Simulation summary

Crystal, System, Theory, Remark, Standard deviation over sites at the top of the valence band of the formation energy (charge +2) [eV]
"O-O dimer formed by self-trapped holes (peroxide, defect charge +2) in an amorphous oxide with cation ratio In:Ga:Zn = 3:1:2", "Fermi level at the conduction band minimum, against the perfect film", HSE06, "a learned potential made the glass; not checked against measurements, and a related check on crystals missed", 0.30
self-trapped-hole peroxide state (q = +2) in amorphous InGaZnO4, "Fermi level at the conduction band minimum, against the perfect film", HISS, "a learned potential made the glass; not checked against measurements, and a related check on crystals missed", 0.34